First-principles data

Formula & Symmetry & Functional & Result \\
\hline
Ca3PdIn3Sn2 & P-62m & DFT (r2SCAN) & R at λ = 450 nm 50 %; R at λ = 550 nm 60 %; R at λ = 633 nm 62 %; R at λ = 650 nm 62 % \\
Cs1 Gd1 Mo2 O8 & P2/c & DFT (r2SCAN) & Mo–O nearest-neighbor distance 1.72 angstrom; Gd–O nearest-neighbor distance 2.33 angstrom; Cs–O nearest-neighbor distance 3.14 angstrom \\
F2 Ni1 S6 & C2/m & r2SCAN+rVV10 & single-crystal elastic constant C11 74.0 GPa; single-crystal elastic constant C12 17.7 GPa; single-crystal elastic constant C13 27.0 GPa; single-crystal elastic constant C22 45.5 GPa; single-crystal elastic constant C23 13.3 GPa; single-crystal elastic constant C33 31.7 GPa \\
Lu3 O7 Ta1 & Cmcm & hybrid DFT (HSE06) & computed direct band gap 5.01 eV; computed fundamental gap including spin–orbit effects 4.95 eV; computed minimum direct band gap with spin-orbit coupling 4.97 eV \\